{"compound": "FePO", "space_group": "P2₁/c, monoclinic", "method": "HSE06 hybrid DFT", "cell volume per atom [A^3/atom]": 11}
{"compound": "ordered VSe₁.₅Te₀.₅", "space_group": "P6̄m2, hexagonal", "system": "in the Mo₂Se₃Te lattice", "method": "SCAN+rVV10", "D(E) averaged from about 0.4 eV below to about 0.4 eV above EF [states/eV per atom]": 0.352, "spin polarization P close to the Fermi level [%]": -20.78, "largest local magnetic moment (spin contribution) [μB]": 1.143}
{"compound": "ZrPtZn", "space_group": "P6̄2m, hexagonal", "method": "SevenNet-0 (machine-learned potential)", "lowest optical phonon frequency at Γ (imaginary shown as negative) [cm^-1]": 38.15}
{"compound": "MnPtO₄", "space_group": "P1̄, triclinic", "method": "MS0", "remark": "doubtful: it includes the strain energy of another functional's geometry", "formation energy from the elements [eV atom⁻¹]": -1.2}
{"compound": "Hf₁₀PbSi", "space_group": "C2/m, monoclinic", "method": "r2SCAN meta-GGA", "formation energy from the elements [eV atom⁻¹]": -0.1}
{"compound": "Y₂GaC", "space_group": "R3̄m, rhombohedral", "method": "PET-OMat-S (machine-learned potential)", "cell volume per atom [A^3/atom]": 21}
{"compound": "ordered Ta₀.₅Nb₀.₅W", "space_group": "Pm, monoclinic", "system": "in the TaW₂Mo lattice", "method": "MS-B86bl", "D(E) averaged from about 0.2 eV below to about 0.2 eV above EF [states/eV per atom]": 0.662, "Fermi-surface average of vF [10⁵ m/s]": 6.194}
{"compound": "CsRbSrSe₂O₈", "space_group": "R3m, rhombohedral", "method": "SCAN", "remark": "doubtful: it includes the strain energy of another functional's geometry", "mixing enthalpy with respect to R3̄m Rb₂SrSe₂O₈ and R3̄m Cs₂SrSe₂O₈ [meV/atom]": 4.485}